| Crystal | Symmetry | System | Method | Remark | Result |
|---|---|---|---|---|---|
| indium gallium oxide (amorphous, 1 In per 2 Ga) | - | O atom (bonded to 3 Ga; 2.59 Å from the defect) at interstitial H (charge -1; as H on metal; nearest metals Ga at 1.8 Å, In at 2.0 Å, In at 2.7 Å, Ga at 3.2 Å and In at 3.4 Å) | LAK on r2SCAN geometries | such values missed their lab check; a learned potential made the glass; usually not the lowest form at this charge | quadrupole coupling C_Q of ¹⁷O 4.11 MHz |
| α-Al2O3 | R-3c | Ga incorporated on the Al sublattice adjacent to a missing Al atom, charge -1, spin 1, about C1 symmetry, nucleus: O with 3 Al at 1.87 to 1.99 Å, with the most spin | r2SCAN on HSE06 geometries | in a test radical the isotropic part was over 25% off the all-electron value | isotropic ¹⁷O hyperfine coupling a -46.1 MHz; axial ¹⁷O hyperfine coupling b (A∥ = a + 2b) -55.1 MHz |
| amorphous In-Ga-Zn oxide (In:Ga:Zn = 2:1:3) | - | O atom (bonded to 1 In and 2 Zn at 1.83 to 2.08 Å), defect-free, quenched sample 7 | LAK on r2SCAN geometries | such values missed their lab check; a learned potential made the glass | quadrupole coupling C_Q of ¹⁷O 3.85 MHz |
| Si2N2O | Cmc21 | Co incorporated on the Si sublattice, net spin 5 μB at charge 0 and 4 μB at charge -1 | HISS | this method missed its lab check | transition level above valence band (0/-1) 1.46 eV; transition level below conduction band (0/-1) 5.97 eV |
| first intermediate in the aqueous cleavage of the B-O bond of B(OH)2-OSi(OH)3 (a cluster model of borosilicate glass) by HF | - | no further explicit waters, etchant at 1 mol/L, associative path; at this point: adduct | B3LYP-D4/C-PCM | - | B-O distance (bond to the leaving group) 1.484 Å; B-F distance (new bond) 1.555 Å; angle between the new bond and the bond to the leaving group 104 degrees |
| (10-14) MnCl2 surface | - | reaction Mn(NH2)* + Cl* → Mn vacancy + MnCl(NH2)(g) at a top Mn atom (originally bonded to 5 Cl), 1.58 nm² cell | HSE06-D3(BJ)//r2SCAN+rVV10 | not checked against measurements | desorption energy of the etch product 3.36 eV |
| La/W co-substituted Pca2₁ ZrO2 (La on 12.5% of cation sites, W on 6.25% of cation sites) | - | stress-free, one quasi-random Zr26La4W2O64 cell | HSE | - | mean static permittivity (at fixed strain) 30.8; static permittivity along the long axis a (at fixed strain) 22.8; static permittivity along b (at fixed strain) 36.1; static permittivity along the polar axis c (at fixed strain) 33.6 |
| m-HfO2 | - | C incorporated on the O sublattice adjacent to Y incorporated on the Hf sublattice, charge +2, spin 1/2, on the O site with 3 Hf at a mean 2.08 Å, about C1 symmetry, nucleus: O with 4 Hf at 2.12 to 2.28 Å, 2.56 Å from the atom with the most spin | r2SCAN on HSE06 geometries | - | quadrupole coupling eQVzz/h of ¹⁷O -1.10 MHz; net spin on the atom (in its Voronoi cell) 0.021 electrons |
| wurtzite AlN | P63mc | Zr on Al's site next to a vacancy of N, charge -2 | r²SCAN | the vacancy's electrons may be shared out unevenly | Bader charge of Al (one atom 2.1 Å from the defect's centre) 1.50 e; Bader charge of Al (mean over 2 atoms 2.2 Å from the defect's centre) 1.48 e; Bader charge of N (one atom 2.6 Å from the defect's centre) -2.30 e; Bader charge of N (mean over 2 atoms 2.7 Å from the defect's centre) -2.28 e; Bader charge of Al (one atom 2.8 Å from the defect's centre) 2.38 e; Bader charge of N (one atom 2.9 Å from the defect's centre) -2.42 e |
| AlAs (F-43m) with C on 1.56% of the Al sites (3.4×10²⁰ cm⁻³) | - | periodic array of neutral dopants, at the undoped r2SCAN lattice, no spin-orbit coupling | TASK on r2SCAN geometries | not checked against measurements | computed mean energy of the majority-spin impurity band in the gap (above the valence band edge) 1.41 eV; computed bottom of the majority-spin impurity band in the gap (above the valence band edge) 1.14 eV; computed top of the majority-spin impurity band in the gap (above the valence band edge) 1.48 eV; filling of the majority-spin impurity band in the gap 96 %; share on C of the majority-spin impurity band in the gap 25 %; share on C's neighbors of the majority-spin impurity band in the gap 44 % |
| the reaction CHOH* → COH* + H* on Al-terminated NiAl(100) | - | - | RPBE//rev-vdW-DF2 | not checked against measurements | reaction energy (each species adsorbed separately) 0.21 eV |
| indium zinc oxide (amorphous, 5 In per 1 Zn) | - | O atom (bonded to 4 In; 3.14 Å from the defect) at an O vacancy holding two H (charge 0; as two H on metals; the missing O was bonded to 3 In; nearest metals In at 1.8 Å, In at 2.2 Å, In at 2.3 Å, In at 3.1 Å and In at 3.3 Å) | r²SCAN | such values missed their lab check; a learned potential made the glass; includes a lasting rearrangement of the glass | quadrupole coupling C_Q of ¹⁷O -2.48 MHz; field-gradient asymmetry η 0.31 |